DFT results

crystal	space group	system	theory	remark	result
MgHfIrTl	F-43m	-	PET-OMAD-S (machine-learned potential)	-	shear modulus (Hill average) 20.48 GPa; Young's modulus (Hill average) 58.55 GPa; elastic constant C11 139.3 GPa; elastic constant C12 137.7 GPa; elastic constant C44 64.41 GPa; Poisson's ratio (Hill average) 0.429
RhAg₄	I4/m	+2.4% uniaxial strain along [001], other dimensions held	PET-OMat-S (machine-learned potential)	-	lowest optical phonon at the zone centre (negative if imaginary) 96.19 cm⁻¹
CaCuO₂	P4/mmm	+0.8% biaxial strain in the (110) plane	PBEsol+DMFT	-	largest lasting moment of a d shell in the paramagnet 0.242 μB; largest instantaneous moment of a d shell 0.793 μB; mass enhancement of the quasiparticles 2.115
Ba₂FeO₂F₂	I4/mmm	on the lattice of Sr2FeO2F2	r2SCAN meta-GGA	-	mean distance to the nearest neighbour 2.279 Å; mean distance from the Ba site to its 8 nearest neighbours 2.569 Å
Zr₃TiTa₄Si₄	Amm2	-	r2SCAN meta-GGA	-	volume 17.8 Å³/atom
TiTaP	Pmmn	on the lattice of TiVP	DFT (PBEsol)	-	mean distance to the nearest neighbour 2.382 Å; mean distance from the Ta site to its 8 nearest neighbours 2.510 Å
open-framework Si (Si24)	Cmcm	+1.12% shear strain between [010] and [001]	GFN1-xTB (tight binding)	-	lowest optical phonon at the zone centre (negative if imaginary) 46.55 cm⁻¹
Be₂Zn₃S₂Se₃	R3m	-	r2SCAN meta-GGA	-	lowest optical phonon at the zone centre (negative if imaginary) 44.22 cm⁻¹
CuNiSn	P4₂/mmc	-	PET-OMat-S (machine-learned potential)	-	shear modulus (Hill average) 41.66 GPa; Young's modulus (Hill average) 110.9 GPa; elastic constant C11 194.5 GPa; elastic constant C12 22.42 GPa; elastic constant C13 95.53 GPa; elastic constant C33 193.7 GPa
CH₃Cl	Cmc2₁	at 3 GPa	TASK	-	calculated smallest direct gap 7.540 eV
NaBiTe₂	R-3m	-	DFT-LDA	-	calculated band gap 0.96 eV
BeZn₃O₄	I-42m	-	r2SCAN+D3(BJ)	-	formation energy -1.94 eV/atom
Li₂Se	Fdd2	-	DFT (PBEsol)	-	static dielectric constant 10.4
Sr₂ZnO₂Br₂	C2/m	on the lattice of Sr2ZnO2I2	r2SCAN+D3(BJ)-ATM	without LO-TO splitting	highest zone-center phonon 668 cm-1
SrCuP	P-6m2	-	MS-PBEl	-	density of states within about 0.2 eV of the Fermi level 0.211 states/eV per atom; mean Fermi velocity 3.302 10⁵ m/s
Ta2Nb2Co4Si3Ge	I-42m	-	WC	doubtful: it includes the strain energy of another functional's geometry	formation energy -0.66 eV/atom